* Langmuir–Hinshelwood step cyclo[C(CH(CH₂)₂)CHCC(CH₃)(O)CHCH](a) + O(a) → cyclo[C(CH(CH₂)₂)CCHC(CH₃)(O)CCH](a) + OH(a) over Ru(101̄5): RPBE//rev-vdW-DF2 (remark: not checked against measurements) Δ_rE for separately adsorbed species 0.43 eV
* Mo(CH₂CHCH₂)₄* + O* -> Mo(CH₂CHCH₂)₃* + CH₂CH(CH₂)O* on Mo (110): RPBE//rev-vdW-DF2 (remark: this method puts whole depositions too far uphill) Δ_rE for separately adsorbed species -1.53 eV